* polar o-phase (Pca21) Hf₀.₅Zr₀.₅O₂ (011) film with 8 layers of metal ions and vacuum on both sides, c as the polar axis, Hf and Zr alternating plane by plane, 2 O removed from each face of the 37 Å² slab cell with 2 F added for each one: r2SCAN+rVV10 (remark: not checked against measurements) interlayer relaxation between cation layers 1 and 2 relative to the bulk (numbered from the positive polar surface) -6.2 %, interlayer relaxation between cation layers 2 and 3 relative to the bulk (numbered from the positive polar surface) 2.8 %, interlayer relaxation between cation layers 3 and 4 relative to the bulk (numbered from the positive polar surface) 0.1 %, interlayer relaxation between cation layers 4 and 5 relative to the bulk (numbered from the positive polar surface) 1.5 %, interlayer relaxation between cation layers 5 and 6 relative to the bulk (numbered from the positive polar surface) 0.0 %, interlayer relaxation between cation layers 6 and 7 relative to the bulk (numbered from the positive polar surface) 0.4 %
* a free-standing (111) film of 5 cation layers cut from monoclinic (P21/c) ZrO2, with 2 × (O replaced by NH) on each face per 49 Å² cell: r2SCAN+rVV10 (remark: not checked against measurements) cation layer 1–2 spacing change vs. bulk (layer 1 at surface, avg. of both sides) -1.4 %, cation layer 2–3 spacing change vs. bulk (layer 1 at surface, avg. of both sides) 0.1 %
* unsupported 6-cation-layer HfO₂ (101) slab cleaved from the tetragonal P42/nmc phase, indexed with a = 3.6 Å, b = 3.6 Å, c = 5.2 Å, coverage of 2 H₂O per 45 Å² on each surface: r2SCAN+rVV10 (remark: not checked against measurements; sensitive to the arrangement of H) (d_1,2 − d_bulk)/d_bulk for cation planes numbered from the face with higher E_vac 0.9 %, (d_2,3 − d_bulk)/d_bulk for cation planes numbered from the face with higher E_vac 0.4 %, (d_3,4 − d_bulk)/d_bulk for cation planes numbered from the face with higher E_vac 0.2 %, (d_4,5 − d_bulk)/d_bulk for cation planes numbered from the face with higher E_vac 0.3 %, (d_5,6 − d_bulk)/d_bulk for cation planes numbered from the face with higher E_vac 0.8 %
* a free-standing (100) film of 2 cation layers cut from α-PbO2-type (Pbcn) TiO2, indexed on a 4.5 × 5.5 × 4.9 Å cell, bare: r2SCAN+rVV10 (remark: this method missed its lab check; the film left that phase as it relaxed, and what it became depends on the search) cation layer 1–2 spacing change vs. bulk (layer 1 at surface, avg. of both sides) -4.1 %